First-principles data

formula	space group	method	mean atomic volume [Å^3/atom]
RbBaCuC$_4$	R3m, rhombohedral	HSE06	25.8
RbAg$_4$As$_2$	P6$_3$/mmc, hexagonal	r2SCAN+rVV10	22.8